When tetragonal VPd2Au2 in I4/mmm is calculated with r2SCAN meta-GGA, the first-neighbor distance r(V–Pd) is 2.68 Å and the shortest Au–Au distance is 2.81 Å.
When BaRhAuP in P4/nmm is calculated with r2SCAN meta-GGA, the first-neighbor distance r(Rh–P) is 2.36 Å, the shortest Au–Au distance is 2.79 Å and the first-neighbor distance r(Ba–P) is 3.29 Å.
When tetragonal WOCl3 in P4_2/mnm is calculated with r2SCAN+U+rVV10, the first-neighbor distance r(W–O) is 1.88 Å and the first-neighbor distance r(W–Cl) is 2.28 Å.
We ran r2SCAN+rVV10 on La2AsIBr in P3m1 and found that its first-neighbor distance r(La–As) is 3.02 Å, its first-neighbor distance r(La–Br) is 3.09 Å and its first-neighbor distance r(La–I) is 3.28 Å.
When cubic Ba2HfVS6 in Fm-3m is calculated with r2SCAN meta-GGA, the first-neighbor distance r(V–S) is 2.37 Å, the first-neighbor distance r(Hf–S) is 2.49 Å and the first-neighbor distance r(Ba–S) is 3.44 Å.
We ran r2SCAN+rVV10 on BaAg2SiTe2Se2 in C2 and found that its first-neighbor distance r(Si–Se) is 2.27 Å, its first-neighbor distance r(Si–Te) is 2.52 Å, its first-neighbor distance r(Ag–Se) is 2.69 Å, its first-neighbor distance r(Ag–Te) is 2.69 Å and its first-neighbor distance r(Ba–Se) is 3.40 Å.
We ran r2SCAN+rVV10 on rhombohedral KBiIn2Cl6 in R3 and found that its first-neighbor distance r(Bi–Cl) is 2.70 Å, its first-neighbor distance r(K–Cl) is 3.00 Å and its first-neighbor distance r(In–Cl) is 3.03 Å.
We ran r2SCAN+rVV10 on Y6RuBi2 in P-62m and found that its first-neighbor distance r(Y–Ru) is 2.87 Å and its first-neighbor distance r(Y–Bi) is 3.26 Å.
We ran r2SCAN+rVV10 on tetragonal CsTl2Br2Cl in I4/mmm and found that its first-neighbor distance r(Tl–Br) is 3.22 Å, its first-neighbor distance r(Tl–Cl) is 3.31 Å and its first-neighbor distance r(Cs–Cl) is 3.35 Å.
When orthorhombic Y6MgIn5 in Cmmm is calculated with r2SCAN meta-GGA, the first-neighbor distance r(Y–In) is 3.18 Å and the first-neighbor distance r(Y–Mg) is 3.27 Å.
We ran r2SCAN+U on tetragonal Ce2O2IBr in P4mm and found that its first-neighbor distance r(Ce–O) is 2.36 Å, its first-neighbor distance r(Ce–Br) is 3.29 Å and its first-neighbor distance r(Ce–I) is 3.46 Å.
When monoclinic Ca3Zn4Si2 in C2/m is calculated with r2SCAN meta-GGA, the first-neighbor distance r(Zn–Si) is 2.44 Å, the first-neighbor distance r(Ca–Si) is 3.12 Å and the first-neighbor distance r(Ca–Zn) is 3.14 Å.
We ran r2SCAN meta-GGA on trigonal LaTiNbO6 in P-31c and found that its first-neighbor distance r(Ti–O) is 1.96 Å, its first-neighbor distance r(Nb–O) is 1.98 Å and its first-neighbor distance r(La–O) is 2.46 Å.
When hexagonal Ti4GeC2Bi in P-6m2 is calculated with r2SCAN meta-GGA, the first-neighbor distance r(Ti–C) is 2.13 Å, the first-neighbor distance r(Ti–Ge) is 2.75 Å and the first-neighbor distance r(Ti–Bi) is 3.01 Å.
When FrRb2HgF6 in P21/c is calculated with r2SCAN meta-GGA, the first-neighbor distance r(Hg–F) is 2.10 Å, the first-neighbor distance r(Rb–F) is 2.71 Å and the first-neighbor distance r(Fr–F) is 2.92 Å.
We ran r2SCAN meta-GGA on cubic Sc3ZnC in Pm-3m and found that its first-neighbor distance r(Sc–C) is 2.25 Å and its first-neighbor distance r(Sc–Zn) is 3.18 Å.
When monoclinic Ba2CuCr2F14 in C2/c is calculated with r2SCAN+U, the first-neighbor distance r(Cr–F) is 1.76 Å, the first-neighbor distance r(Cu–F) is 1.84 Å and the first-neighbor distance r(Ba–F) is 2.64 Å.
We ran r2SCAN+rVV10 on triclinic C22H32Cl2Cu2N6O10 in P-1 and found that its first-neighbor distance r(N–H) is 1.02 Å, its first-neighbor distance r(H–C) is 1.08 Å, its first-neighbor distance r(N–C) is 1.29 Å, its first-neighbor distance r(C–O) is 1.30 Å, its shortest C–C distance is 1.38 Å and its first-neighbor distance r(O–Cl) is 1.45 Å.
When AcMgH5 in Cmcm is calculated with r2SCAN meta-GGA, the first-neighbor distance r(Mg–H) is 1.91 Å and the first-neighbor distance r(Ac–H) is 2.55 Å.
We ran r2SCAN meta-GGA on monoclinic YScAu2Sn2 in Pm and found that its first-neighbor distance r(Au–Sn) is 2.77 Å, its first-neighbor distance r(Sc–Au) is 2.78 Å and its first-neighbor distance r(Y–Au) is 2.86 Å.
We ran r2SCAN+U on CuMg2O3 in Immm and found that its first-neighbor distance r(Cu–O) is 2.03 Å and its first-neighbor distance r(Mg–O) is 2.03 Å.
We ran r2SCAN meta-GGA on tetragonal SrPt2SbAs in P4/nmm and found that its first-neighbor distance r(Pt–As) is 2.54 Å, its first-neighbor distance r(Pt–Sb) is 2.65 Å and its first-neighbor distance r(Sr–As) is 3.36 Å.
We ran r2SCAN meta-GGA on orthorhombic La3Mg4Ge4 in Immm and found that its shortest Ge–Ge distance is 2.48 Å, its first-neighbor distance r(Mg–Ge) is 2.58 Å, its first-neighbor distance r(La–Mg) is 3.33 Å and its first-neighbor distance r(La–Ge) is 3.36 Å.
When Ba2CrS3 in Pnma is calculated with r2SCAN+rVV10, the first-neighbor distance r(Cr–S) is 2.38 Å and the first-neighbor distance r(Ba–S) is 3.07 Å.
When Ti2AgN in R-3m is calculated with r2SCAN meta-GGA, the first-neighbor distance r(Ti–N) is 2.07 Å and the first-neighbor distance r(Ti–Ag) is 2.91 Å.
We ran r2SCAN+U on monoclinic KCr2O4 in P2/m and found that its first-neighbor distance r(Cr–O) is 1.94 Å and its first-neighbor distance r(K–O) is 2.70 Å.
When Ni6GaSb in P4/mmm is calculated with r2SCAN meta-GGA, the first-neighbor distance r(Ni–Ga) is 2.50 Å, the shortest Ni–Ni distance is 2.50 Å and the first-neighbor distance r(Ni–Sb) is 2.56 Å.
When tetragonal Ag2SnSbSe4 in I4/mmm is calculated with r2SCAN+rVV10, the first-neighbor distance r(Sb–Se) is 2.80 Å, the first-neighbor distance r(Ag–Se) is 2.83 Å and the first-neighbor distance r(Sn–Se) is 2.86 Å.
When monoclinic AgTi4S8 in C2/m is calculated with r2SCAN meta-GGA, the first-neighbor distance r(Ti–S) is 2.41 Å and the first-neighbor distance r(Ag–S) is 2.65 Å.
When monoclinic Sc6C3P in P2_1/m is calculated with r2SCAN meta-GGA, the first-neighbor distance r(Sc–C) is 2.22 Å and the first-neighbor distance r(Sc–P) is 2.66 Å.
When orthorhombic Y2AuGe3 in Fmmm is calculated with r2SCAN meta-GGA, the shortest Ge–Ge distance is 2.42 Å, the first-neighbor distance r(Au–Ge) is 2.45 Å, the first-neighbor distance r(Y–Ge) is 3.14 Å and the first-neighbor distance r(Y–Au) is 3.18 Å.
We ran r2SCAN+U on triclinic KCo(CO3)(PO4) in P-1 and found that its first-neighbor distance r(C–O) is 1.22 Å, its first-neighbor distance r(P–O) is 1.52 Å, its first-neighbor distance r(Co–O) is 1.85 Å and its first-neighbor distance r(K–O) is 2.79 Å.